* Cu2Nb3 (I4/mmm): HSE06 hybrid DFT density of states within about 0.2 eV of the Fermi level 0.441 states/eV per atom